First-principles data

crystal  space group  system  method  adsorption energy of Cl by r2SCAN [eV]
Ni2GaSi  P21, #4  slab: large  r2SCAN  -1.14